At the TASK level, MgZnS₂ (space group Cm) shows a directionally averaged hole effective mass (harmonic mean) of 0.657 mₑ.
According to DFT (LDA), LiBa₂CuP₂ (space group P-6m2) (remark: doubtful: the gap is so narrow that the bands may be inverted) has a directionally averaged hole effective mass (harmonic mean) of 0.166 mₑ.
According to r2SCAN+rVV10, Ti₂RuNiSb₂ (space group I-42d) has a directionally averaged hole effective mass (harmonic mean) of 0.711 mₑ.
At the DFT-PBEsol level, Cu₄Zn₂SiGeS₈ (space group C2) shows a directionally averaged hole effective mass (harmonic mean) of 0.537 mₑ and an energy of mixing ΔE_mix (reference states: Cu₂ZnGeS₄ and Cu₂ZnSiS₄, both in space group I-4) of 1.348 meV atom⁻¹.
According to DFT-PBEsol, Ba₄Si₂Te₅S₃ (space group P1) (remark: doubtful) has a directionally averaged hole effective mass (harmonic mean) of 1.112 mₑ.
According to AM05, Rb₂KOCl (space group Cmcm) has a directionally averaged hole effective mass (harmonic mean) of 3.889 mₑ.
At the optPBE-vdW level, Cu₂MoSe₄ (space group I-42m) shows a directionally averaged hole effective mass (harmonic mean) of 0.719 mₑ.
At the r2SCAN+SOC level, CsBi2F7 (space group Cmmm) shows a directionally averaged hole effective mass (harmonic mean) of 0.728 mₑ.
At the PBEsol+D3 level, CdAt2 (space group R-3m) (remark: doubtful) shows a directionally averaged hole effective mass (harmonic mean) of 0.728 mₑ.
At the MS-PBEl level, BaYCuSe3 (space group P21/m) (remark: doubtful) shows a directionally averaged hole effective mass (harmonic mean) of 0.918 mₑ.
At the DFT (r2SCAN) level, BaVF6 (space group R-3) (remark: doubtful) shows a directionally averaged hole effective mass (harmonic mean) of 8.422 mₑ.
At the r2SCAN+rVV10 level, Ge₂SnCl₄F₄ (space group C2/m) shows a directionally averaged hole effective mass (harmonic mean) of 0.756 mₑ and an energy of mixing ΔE_mix (reference states: Ge₂SnF₈ and Ge₂SnCl₈, both in space group C2/m) of 7.085 meV atom⁻¹.
At the rVV10 level, CaThI₆ (space group C2/m) shows a directionally averaged hole effective mass (harmonic mean) of 1.187 mₑ, an isotropic shear modulus μ (Hill approximation) of 8.50 GPa, an aggregate Young's modulus Y (VRH) of 21.80 GPa and a Voigt-Reuss-Hill Poisson ratio ν_VRH of 0.281.
At the WC level, Mg₃LuSc₂N₃O₃ (space group C2/m) shows a directionally averaged hole effective mass (harmonic mean) of 0.264 mₑ.
According to DFT-PBEsol, Ba3Sr2CaO6 (space group P-62m) has a directionally averaged hole effective mass (harmonic mean) of 0.865 mₑ and an energy of mixing ΔE_mix (reference states: BaSrO₂ and BaCaO₂, both in space group P-6m2) of 3.092 meV atom⁻¹.
At the DFT (r2SCAN) level, Cs₂InCrI₃Cl₃ (space group Fmm2) shows a directionally averaged hole effective mass (harmonic mean) of 0.195 mₑ and a highest spin moment of any atom of 2.973 μ_B.
According to DFT (r2SCAN), TlIn₂WO₃F₃ (space group R3) has a directionally averaged hole effective mass (harmonic mean) of 1.273 mₑ and a median optical excitation energy of 5.371 eV.
According to r2SCAN+rVV10, Sr4PbSe5 (space group I4/m) has a directionally averaged hole effective mass (harmonic mean) of 0.396 mₑ.
According to DFT (r2SCAN), Al₅GaSi₆P₆ (space group Cm) has a directionally averaged hole effective mass (harmonic mean) of 0.315 mₑ and an energy of mixing ΔE_mix (reference states: AlSiP and GaSiP, both in space group R3m) of -2.655 meV atom⁻¹.
At the DFT (LDA) level, CaMgCu4Si2Se6Te2 (space group Cm) shows a directionally averaged hole effective mass (harmonic mean) of 0.513 mₑ.
At the HLE17 level, a sheet of Ta₂WMoO₁₁ (space group R3m) (2 layers thick) (remark: doubtful) shows a directionally averaged hole effective mass (harmonic mean) of 1.867 mₑ.
At the DFT-PBEsol level, Co₃RhAs₄P₄ (space group P1) (remark: doubtful) shows a directionally averaged hole effective mass (harmonic mean) of 0.293 mₑ.
At the TASK level, Sr₂CaI₆ (space group C2/m) shows a directionally averaged hole effective mass (harmonic mean) of 1.153 mₑ.
According to hybrid DFT (HSE06), LuOH (space group R-3m) has a directionally averaged hole effective mass (harmonic mean) of 0.810 mₑ.
At the DFT (r2SCAN) level, Y₅BiSc₂O₁₂ (space group P1) (remark: doubtful) shows a directionally averaged hole effective mass (harmonic mean) of 4.446 mₑ.
According to DFT (r2SCAN), Lu2MoWN6 (space group R3) (remark: doubtful) has a directionally averaged hole effective mass (harmonic mean) of 0.929 mₑ.
According to hybrid DFT (HSE06), Li₆TaNbO₈ (space group Pm) (remark: doubtful) has a directionally averaged hole effective mass (harmonic mean) of 3.444 mₑ.
At the DFT (LDA) level, YSi₂TaO₈ (space group I-4m2) shows a directionally averaged hole effective mass (harmonic mean) of 2.383 mₑ.
At the hybrid DFT (HSE06) level, CsRb₂MgBr₅ (space group Immm) (remark: doubtful) shows a directionally averaged hole effective mass (harmonic mean) of 2.218 mₑ.
At the DFT-PBEsol level, RbCaCO₃F (space group P-6m2) (remark: doubtful) shows a directionally averaged hole effective mass (harmonic mean) of 1.514 mₑ.
According to DFT (r2SCAN), Ga₅As₄Sb (space group I-4m2) has a directionally averaged hole effective mass (harmonic mean) of 0.097 mₑ.
According to DFT (r2SCAN), Cs2Rb2OBr2 (space group I4/mmm) (remark: doubtful) has a directionally averaged hole effective mass (harmonic mean) of 1.371 mₑ.